## amorphous In-Ga-Zn oxide (In:Ga:Zn = 1:2:1), Zn atom (bonded to 4 O at 1.96 to 2.13 Å), defect-free, quenched sample 8
HSE06 on r²SCAN geometries results
remark: such values missed their lab check; a learned potential made the glass
C_Q(⁶⁷Zn): 40.5 MHz

## amorphous In-Ga-Zn oxide (In:Ga:Zn = 1:3:2), Zn atom (bonded to 4 O at 1.94 to 2.10 Å), defect-free, quenched sample 6
HSE06 on r²SCAN geometries results
remark: such values missed their lab check; a learned potential made the glass
C_Q(⁶⁷Zn): 35.8 MHz

## In-Ga-Zn oxide (amorphous, 1:1:2 metal atomic ratio), Zn atom (neighbours O at 1.92, 1.96, 2.06 and 2.09 Å; nearest metal Zn at 2.95 Å; 2.49 Å from the defect) at interstitial H (charge +1; as a hydroxyl; nearest metals Zn at 2.4 Å, Zn at 2.4 Å, Zn at 2.5 Å, In at 2.7 Å and Zn at 2.8 Å)
LAK on r²SCAN geometries results
remark: such values missed their lab check; a learned potential made the glass; includes a lasting rearrangement of the glass
C_Q(⁶⁷Zn): -21.4 MHz
quadrupolar asymmetry: 0.70

## amorphous In-Ga-Zn oxide (In:Ga:Zn = 1:3:6), Zn atom (bonded to 4 O; 3.47 Å from the defect) (the higher in coupling of 2 such) at an O vacancy holding one H (charge -1; as H on metal; the missing O was bonded to 1 Ga and 3 Zn; nearest metals Zn at 1.5 Å, Ga at 1.7 Å, Zn at 2.0 Å, Zn at 2.3 Å and Ga at 3.5 Å)
HSE06 on r²SCAN geometries results
remark: such values missed their lab check; a learned potential made the glass; metals trap two of the electrons, and in HSE06 such forms are almost never as stable as charge +1
C_Q(⁶⁷Zn): 28.5 MHz

## indium zinc oxide (amorphous, 1 In per 3 Zn), Zn atom (bonded to 4 O; 3.38 Å from the defect) at an O vacancy holding one H (charge -1; as H on metal; the missing O was bonded to 2 In and 1 Zn; nearest metals Zn at 1.9 Å, In at 2.1 Å, In at 2.2 Å, Zn at 2.6 Å and Zn at 2.9 Å)
r²SCAN results
remark: such values missed their lab check; a learned potential made the glass; it may ionize in a larger cell; metals trap two of the electrons, and in HSE06 such forms are almost never as stable as charge +1
C_Q(⁶⁷Zn): 48.4 MHz
quadrupolar asymmetry: 0.14

## amorphous Ga-Zn oxide (Ga:Zn = 1:5), Zn atom (bonded to 4 O and 1 H; to 4 O without the defect; 1.95 Å from the defect) at an O vacancy with one H 2.6 Å away (charge -1; as H on metal; the missing O was bonded to 1 Ga and 2 Zn; the metals nearest to the vacant site are Zn at 1.4 Å, Zn at 1.5 Å, Zn at 1.8 Å, Ga at 2.5 Å and Zn at 2.9 Å)
r²SCAN results
remark: such values missed their lab check; a learned potential made the glass; it may ionize in a larger cell; metals trap two of the electrons, and in HSE06 such forms are almost never as stable as charge +1
C_Q(⁶⁷Zn): 15.8 MHz
quadrupolar asymmetry: 0.51

## In-Ga-Zn oxide (amorphous, 1:1:4 metal atomic ratio), Zn atom (bonded to 4 O; 3.47 Å from the defect) (the higher in coupling of 2 such) at an O vacancy (charge 0; the missing O was bonded to 2 Ga and 2 Zn; nearest metals Ga at 1.5 Å, Ga at 1.6 Å, Zn at 2.5 Å, Zn at 2.8 Å and Zn at 3.3 Å)
LAK on r²SCAN geometries results
remark: such values missed their lab check; a learned potential made the glass; includes a lasting rearrangement of the glass
C_Q(⁶⁷Zn): 12.5 MHz

## amorphous In-Ga-Zn oxide (In:Ga:Zn = 2:1:3), Zn atom (bonded to 4 O at 1.85 to 2.08 Å), defect-free, quenched sample 5
r²SCAN results
remark: such values missed their lab check; a learned potential made the glass
C_Q(⁶⁷Zn): -29.4 MHz
quadrupolar asymmetry: 0.46

## In-Ga-Zn oxide (amorphous, 5:1:6 metal atomic ratio), Zn atom (bonded to 4 O; 3.85 Å from the defect) at interstitial H (charge -1; as a hydroxyl; nearest metals Zn at 2.3 Å, Zn at 2.4 Å, Zn at 2.5 Å, In at 2.9 Å and Zn at 2.9 Å)
r²SCAN results
remark: such values missed their lab check; a learned potential made the glass; it may ionize in a larger cell; metals trap two of the electrons, and in HSE06 such forms are almost never as stable as charge +1; includes a lasting rearrangement of the glass
C_Q(⁶⁷Zn): 20.5 MHz
quadrupolar asymmetry: 0.66

## amorphous Ga-Zn oxide (Ga:Zn = 1:2), Zn atom (bonded to 4 O; 2.26 Å from the defect) at an O vacancy (charge +2; the missing O was bonded to 1 Ga and 3 Zn; nearest metals Ga at 1.8 Å, Zn at 2.2 Å, Zn at 2.3 Å, Zn at 2.3 Å and Zn at 3.1 Å)
LAK on r²SCAN geometries results
remark: such values missed their lab check; a learned potential made the glass
C_Q(⁶⁷Zn): 45.8 MHz

## indium zinc oxide (amorphous, 1 In per 2 Zn), Zn atom (bonded to 4 O at 1.88 to 2.28 Å), defect-free, melt-quenched sample 6
HSE06 on r²SCAN geometries results
remark: such values missed their lab check; a learned potential made the glass
C_Q(⁶⁷Zn): 33.8 MHz

## indium zinc oxide (amorphous, 1 In per 5 Zn), Zn atom (bonded to 4 O; 3.89 Å from the defect) at an O vacancy (charge 0; the missing O was bonded to 4 Zn; nearest metals Zn at 1.6 Å, Zn at 1.7 Å, Zn at 1.8 Å, Zn at 2.0 Å and Zn at 3.4 Å)
LAK on r²SCAN geometries results
remark: such values missed their lab check; a learned potential made the glass
C_Q(⁶⁷Zn): 16.4 MHz

## gallium zinc oxide (amorphous, 1 Ga per 1 Zn), Zn atom (bonded to 4 O; 3.11 Å from the defect) at an O vacancy (charge +2; the missing O was bonded to 2 Ga and 1 Zn; nearest metals Zn at 1.5 Å, Ga at 2.1 Å, Ga at 2.9 Å, Zn at 3.1 Å and Ga at 3.3 Å)
r²SCAN results
remark: such values missed their lab check; a learned potential made the glass; includes a lasting rearrangement of the glass
C_Q(⁶⁷Zn): 18.8 MHz
quadrupolar asymmetry: 0.02

## low-density amorphous structure of InGaZnO4 at 5.24 grams per cubic centimetre, Zn atom (bonded to 3 O; to 4 O without the defect; 2.53 Å from the defect) at an O vacancy with one H 3.7 Å away (charge -1; as H on metal; the missing O was bonded to 1 In and 2 Zn; the metals nearest to the vacant site are In at 1.7 Å, Zn at 1.8 Å, Zn at 1.9 Å, Zn at 2.5 Å and Zn at 3.2 Å)
LAK on r²SCAN geometries results
remark: such values missed their lab check; a learned potential made the glass; metals trap two of the electrons, and in HSE06 such forms are almost never as stable as charge +1
C_Q(⁶⁷Zn): 50.8 MHz

## In-Ga-Zn oxide (amorphous, 3:1:2 metal atomic ratio), Zn atom (bonded to 5 O; 3.28 Å from the defect) at an O vacancy (charge +2; the missing O was bonded to 2 In and 1 Zn; nearest metals Zn at 2.2 Å, In at 2.6 Å, In at 2.6 Å, Zn at 2.9 Å and In at 3.1 Å)
LAK on r²SCAN geometries results
remark: such values missed their lab check; a learned potential made the glass
C_Q(⁶⁷Zn): 12.4 MHz